HISS gives In on Hf's site next to a vacancy of O in monoclinic HfO2 (P21/c) (on the O site with 3 Hf neighbours at a mean 2.08 Å, net spin 1 μB at charge +2 and 0 μB at charge +1) (remark: such values missed their lab check) a vertical PL energy, conduction band electron captured by the defect at q = +2 of 4.33 eV.